{"formula": "the reaction CH3* → CH2* + H* on Si-terminated Mo3Si(110)", "xc": "harmonic transition-state theory on r2SCAN+rVV10//rev-vdW-DF2", "remark": "the same calculation in rev-vdW-DF2 missed its lab check on barriers", "lg(k_fwd/s⁻¹) at 200 °C": 3.1, "lg(k_fwd/s⁻¹) at 300 °C": 4.6, "lg(k_fwd/s⁻¹) at 400 °C": 5.7, "log10 of the backward rate constant in site⁻¹ s⁻¹ at 300 °C and unit coverages": 10.8}
{"formula": "reaction Ir(C2H4)2(acac)* + O* → Ir(CH3C(O)CC(CH3)O)(C2H4)2* + OH* on Ir(211)", "case": "acac: acetylacetonate", "xc": "harmonic transition-state theory on r2SCAN+rVV10//rev-vdW-DF2", "remark": "the same calculation in rev-vdW-DF2 missed its lab check on barriers", "base-10 logarithm of the per-site forward rate constant in s⁻¹ at 200 °C and unit coverages": -5.1, "base-10 logarithm of the per-site forward rate constant in s⁻¹ at 300 °C and unit coverages": -2.0, "base-10 logarithm of the per-site forward rate constant in s⁻¹ at 400 °C and unit coverages": 0.3, "log10 of the backward rate constant in site⁻¹ s⁻¹ at 300 °C and unit coverages": -15.4}
{"formula": "reaction Co(tmeda)Cl2* + H* → Co(tmeda)Cl* + HCl* on Co/Si-terminated CoSi(100)", "case": "tmeda: tetramethylethylenediamine", "xc": "harmonic transition-state theory on RPBE//rev-vdW-DF2", "remark": "the barrier may be far too high, as the path may not begin at the reactant's lowest pose; probably too high; only an estimate, as no saddle converged", "base-10 logarithm of the per-site forward rate constant in s⁻¹ at 200 °C and unit coverages": 1.0, "base-10 logarithm of the per-site forward rate constant in s⁻¹ at 300 °C and unit coverages": 3.6, "base-10 logarithm of the per-site forward rate constant in s⁻¹ at 400 °C and unit coverages": 5.4, "log10 of the backward rate constant in site⁻¹ s⁻¹ at 300 °C and unit coverages": 10.9}
{"formula": "conversion of surface-bound WCl₅ and AlH₃Cl into surface-bound WHCl₅ and AlH₂Cl on W(110)", "xc": "harmonic transition-state theory on RPBE//rev-vdW-DF2", "remark": "the barrier may be far too high, as the path may not begin at the reactant's lowest pose; only an estimate, as no saddle converged", "base-10 logarithm of the per-site forward rate constant in s⁻¹ at 200 °C and unit coverages": -11.1, "base-10 logarithm of the per-site forward rate constant in s⁻¹ at 300 °C and unit coverages": -7.0, "base-10 logarithm of the per-site forward rate constant in s⁻¹ at 400 °C and unit coverages": -4.1}
{"formula": "reaction cyclo[CH(SiCl3)CHCHCHCH]* → (Cp)* + SiCl3* on Ni/Si-terminated NiSi(010) (axes b < a < c)", "xc": "harmonic transition-state theory on rev-vdW-DF2", "remark": "this method missed its lab check on barriers", "lg(k_fwd/s⁻¹) at 200 °C": -4.7, "lg(k_fwd/s⁻¹) at 300 °C": -1.5, "lg(k_fwd/s⁻¹) at 400 °C": 0.8, "log10 of the backward rate constant in site⁻¹ s⁻¹ at 300 °C and unit coverages": -5.5, "log10 of the reaction probability per incident gas molecule at 300 °C": -1.2}
{"formula": "decomposition CH₃NH* → CH₂NH* + H* over Si-terminated IrSi(011), indexed with b < a < c", "xc": "harmonic transition-state theory on optB88-vdW//rev-vdW-DF2", "remark": "the same calculation in rev-vdW-DF2 missed its lab check on barriers", "lg(k_fwd/s⁻¹) at 200 °C": 3.9, "lg(k_fwd/s⁻¹) at 300 °C": 5.3, "lg(k_fwd/s⁻¹) at 400 °C": 6.2, "log10 of the backward rate constant in site⁻¹ s⁻¹ at 300 °C and unit coverages": 10.9}
{"formula": "the reaction CHOH* → CH* + OH* on Co(0001)", "xc": "harmonic transition-state theory on optB88-vdW//rev-vdW-DF2", "remark": "the same calculation in rev-vdW-DF2 missed its lab check on barriers", "lg(k_fwd/s⁻¹) at 200 °C": 7.8, "lg(k_fwd/s⁻¹) at 300 °C": 8.7, "lg(k_fwd/s⁻¹) at 400 °C": 9.4, "log10 of the backward rate constant in site⁻¹ s⁻¹ at 300 °C and unit coverages": -0.5}
{"formula": "reaction HCl* → Cl* + H* on Si-terminated CoSi2(111) precovered with 16.1 Si per nm²", "case": "slab cell with a surface area of 1.12 nm²", "xc": "harmonic transition-state theory on r2SCAN+rVV10//rev-vdW-DF2", "remark": "the same calculation in rev-vdW-DF2 missed its lab check on clean surfaces' barriers", "lg(k_fwd/s⁻¹) at 200 °C": 10.2, "lg(k_fwd/s⁻¹) at 300 °C": 10.5, "lg(k_fwd/s⁻¹) at 400 °C": 10.7, "log10 of the backward rate constant in site⁻¹ s⁻¹ at 300 °C and unit coverages": -3.3, "log10 of the reaction probability per incident gas molecule at 300 °C": -2.1}
{"formula": "the reaction Ti(CH3CH(CH3)O)(CH3C(CH3)O)* → Ti(CH3CH(CH3)O)* + CH3C(CH3)O* on Si/Ti-terminated C54-TiSi2(131) (axes a < b < c)", "xc": "harmonic transition-state theory on rev-vdW-DF2", "remark": "this method missed its lab check on barriers; the saddle has no imaginary mode on a rigid slab; the barrier may be too low, as DFT didn't follow the whole path", "lg(k_fwd/s⁻¹) at 200 °C": -6.4, "lg(k_fwd/s⁻¹) at 300 °C": -2.8, "lg(k_fwd/s⁻¹) at 400 °C": -0.3, "log10 of the backward rate constant in site⁻¹ s⁻¹ at 300 °C and unit coverages": 6.4}
{"formula": "dissociation of SiI₃N(C(CH₃)(NCH₃))(CH₃)* into SiI₂N(C(CH₃)(NCH₃))(CH₃)* and I* on Si-terminated NiSi₂(111)", "xc": "harmonic transition-state theory on RPBE//rev-vdW-DF2", "remark": "a lower, chelated state may have been missed; the reactant is unbound in this method, so this means little", "lg(k_fwd/s⁻¹) at 200 °C": 12.2, "lg(k_fwd/s⁻¹) at 300 °C": 12.2, "lg(k_fwd/s⁻¹) at 400 °C": 12.2}
{"formula": "reaction Ru(C2H5)Cp(CO)2* → RuCp(CO)2* + C2H5* on Ru(0001) precovered with 7.5 NH per nm²", "case": "slab cell with a surface area of 1.59 nm²", "xc": "harmonic transition-state theory on RPBE//rev-vdW-DF2", "remark": "may be too fast, as any rise to the separated fragments isn't counted; the reactant is unbound in this method, so this means little", "lg(k_fwd/s⁻¹) at 200 °C": 1.8, "lg(k_fwd/s⁻¹) at 300 °C": 3.7, "lg(k_fwd/s⁻¹) at 400 °C": 5.1}
{"formula": "the reaction MoCp2* → Mo(cyclo[CCHCHCHCH])(Cp)* + H* on Mo/N-terminated β-Mo2N(001)", "xc": "harmonic transition-state theory on optB88-vdW//rev-vdW-DF2", "remark": "the same calculation in rev-vdW-DF2 missed its lab check on barriers", "lg(k_fwd/s⁻¹) at 200 °C": 11.1, "lg(k_fwd/s⁻¹) at 300 °C": 11.4, "lg(k_fwd/s⁻¹) at 400 °C": 11.5, "log10 of the backward rate constant in site⁻¹ s⁻¹ at 300 °C and unit coverages": 6.1}
{"formula": "the reaction SiH2CH2CHCH2* → CH2CHCH2* + SiH2* on Si-terminated MnP-type RhSi(011) (axes b < a < c)", "xc": "harmonic transition-state theory on optB88-vdW//rev-vdW-DF2", "remark": "the same calculation in rev-vdW-DF2 missed its lab check on barriers; no saddle, as the path falls straight to the products", "lg(k_fwd/s⁻¹) at 200 °C": 10.3, "lg(k_fwd/s⁻¹) at 300 °C": 11.0, "lg(k_fwd/s⁻¹) at 400 °C": 11.5, "log10 of the backward rate constant in site⁻¹ s⁻¹ at 300 °C and unit coverages": 9.5}
{"formula": "reaction ZrCl2* → ZrCl* + Cl* on Si-terminated ZrSi2(021) (axes c < a < b)", "xc": "harmonic transition-state theory on r2SCAN+rVV10//rev-vdW-DF2", "remark": "the same calculation in rev-vdW-DF2 missed its lab check on barriers; the barrier may be too low, as DFT didn't follow the whole path", "lg(k_fwd/s⁻¹) at 200 °C": 3.4, "lg(k_fwd/s⁻¹) at 300 °C": 5.0, "lg(k_fwd/s⁻¹) at 400 °C": 6.2, "log10 of the backward rate constant in site⁻¹ s⁻¹ at 300 °C and unit coverages": 5.3}
{"formula": "Ti(CH₂)(CH₃)* → Ti(CH₃)* + CH₂* on the Si-terminated TiSi(210) surface (b < c < a)", "xc": "harmonic transition-state theory on r2SCAN+rVV10//rev-vdW-DF2", "remark": "the same calculation in rev-vdW-DF2 missed its lab check on barriers", "lg(k_fwd/s⁻¹) at 200 °C": 4.2, "lg(k_fwd/s⁻¹) at 300 °C": 5.7, "lg(k_fwd/s⁻¹) at 400 °C": 6.8, "log10 of the backward rate constant in site⁻¹ s⁻¹ at 300 °C and unit coverages": 8.8}
{"formula": "elementary step MoO₂F₂* → MoO₂F* + F* on B-covered Mo(110) with 23.2 preadsorbed B atoms per nm²", "case": "slab cell with a surface area of 1.12 nm²", "xc": "harmonic transition-state theory on rev-vdW-DF2", "remark": "this method missed its lab check on clean surfaces' barriers; may be too fast, as any rise to the separated fragments isn't counted", "lg(k_fwd/s⁻¹) at 200 °C": 9.3, "lg(k_fwd/s⁻¹) at 300 °C": 9.8, "lg(k_fwd/s⁻¹) at 400 °C": 10.1, "log10 of the reaction probability per incident gas molecule at 300 °C": -3.3}
{"formula": "decomposition of chemisorbed or physisorbed CH₃N(CH)CH₃ to surface-bound CH₃N(C)CH₃ and H on Al/Ni-terminated NiAl(110)", "xc": "harmonic transition-state theory on optB88-vdW//rev-vdW-DF2", "remark": "the same calculation in rev-vdW-DF2 missed its lab check on barriers", "lg(k_fwd/s⁻¹) at 200 °C": 5.8, "lg(k_fwd/s⁻¹) at 300 °C": 7.4, "lg(k_fwd/s⁻¹) at 400 °C": 8.5, "log10 of the backward rate constant in site⁻¹ s⁻¹ at 300 °C and unit coverages": 5.5}
{"formula": "conversion of adsorbed H₂O and adsorbed chlorine into adsorbed HCl and adsorbed OH on Cu(111)", "xc": "harmonic transition-state theory on RPBE//rev-vdW-DF2", "base-10 logarithm of the per-site forward rate constant in s⁻¹ at 200 °C and unit coverages": 1.9, "base-10 logarithm of the per-site forward rate constant in s⁻¹ at 300 °C and unit coverages": 3.7, "base-10 logarithm of the per-site forward rate constant in s⁻¹ at 400 °C and unit coverages": 5.1, "log10 of the backward rate constant in site⁻¹ s⁻¹ at 300 °C and unit coverages": 12.0}
{"formula": "decomposition of chemisorbed or physisorbed Ti(NH₂)Cl₃ to surface-bound Ti(NH)Cl₃ and H on N/Ti-terminated TiN(100)", "xc": "harmonic transition-state theory on optB88-vdW//rev-vdW-DF2", "remark": "the same calculation in rev-vdW-DF2 missed its lab check on barriers", "lg(k_fwd/s⁻¹) at 200 °C": -1.0, "lg(k_fwd/s⁻¹) at 300 °C": 1.4, "lg(k_fwd/s⁻¹) at 400 °C": 3.1, "log10 of the backward rate constant in site⁻¹ s⁻¹ at 300 °C and unit coverages": 6.4}
{"formula": "COOH* → CO* + OH* step on the Al-terminated (110) facet of γ-TiAl", "xc": "harmonic transition-state theory on optB88-vdW//rev-vdW-DF2", "remark": "the same calculation in rev-vdW-DF2 missed its lab check on barriers", "lg(k_fwd/s⁻¹) at 200 °C": 13.0, "lg(k_fwd/s⁻¹) at 300 °C": 13.0, "lg(k_fwd/s⁻¹) at 400 °C": 13.0, "log10 of the backward rate constant in site⁻¹ s⁻¹ at 300 °C and unit coverages": -0.4}
{"formula": "the reaction RhCl(CO)2* + AlH3* → AlH3Cl* + Rh(CO)2* on Al/Rh-terminated RhAl(110)", "xc": "harmonic transition-state theory on r2SCAN+rVV10//rev-vdW-DF2", "remark": "the same calculation in rev-vdW-DF2 missed its lab check on barriers; further bonds break past the saddle", "base-10 logarithm of the per-site forward rate constant in s⁻¹ at 200 °C and unit coverages": 2.8, "base-10 logarithm of the per-site forward rate constant in s⁻¹ at 300 °C and unit coverages": 4.5, "base-10 logarithm of the per-site forward rate constant in s⁻¹ at 400 °C and unit coverages": 5.7, "log10 of the backward rate constant in site⁻¹ s⁻¹ at 300 °C and unit coverages": -3.3}
{"formula": "decomposition of chemisorbed or physisorbed AlH₂Cl to surface-bound AlH₂ and Cl on Al/Ir-terminated IrAl(110)", "xc": "harmonic transition-state theory on r2SCAN+rVV10//rev-vdW-DF2", "remark": "the same calculation in rev-vdW-DF2 missed its lab check on barriers; a bond is so stretched that an adsorbate may be little more than its pieces", "lg(k_fwd/s⁻¹) at 200 °C": 1.6, "lg(k_fwd/s⁻¹) at 300 °C": 3.5, "lg(k_fwd/s⁻¹) at 400 °C": 4.8, "log10 of the backward rate constant in site⁻¹ s⁻¹ at 300 °C and unit coverages": 11.9}
{"formula": "the reaction SiF3I* → SiF2I* + F* on Si-terminated tetragonal MoSi2(112)", "xc": "harmonic transition-state theory on r2SCAN+rVV10//rev-vdW-DF2", "remark": "the same calculation in rev-vdW-DF2 missed its lab check on barriers; only an estimate, as no saddle converged", "lg(k_fwd/s⁻¹) at 200 °C": 4.4, "lg(k_fwd/s⁻¹) at 300 °C": 5.7, "lg(k_fwd/s⁻¹) at 400 °C": 6.7, "log10 of the backward rate constant in site⁻¹ s⁻¹ at 300 °C and unit coverages": -4.4, "log10 of the reaction probability per incident gas molecule at 300 °C": -7.3}
{"formula": "cyclo[C(CCH₂)CHCHCHCH](ads) → cyclo[C(CCH₂)CCHCHCH](ads) + H(ads) on the mixed Ru/Si-terminated (110) surface of CsCl-structured RuSi", "xc": "harmonic transition-state theory on rev-vdW-DF2", "remark": "this method missed its lab check on barriers; the barrier may be too low, as DFT didn't follow the whole path", "lg(k_fwd/s⁻¹) at 200 °C": 5.1, "lg(k_fwd/s⁻¹) at 300 °C": 6.7, "lg(k_fwd/s⁻¹) at 400 °C": 7.8, "log10 of the backward rate constant in site⁻¹ s⁻¹ at 300 °C and unit coverages": 4.3, "log10 of the reaction probability per incident gas molecule at 300 °C": 0.0}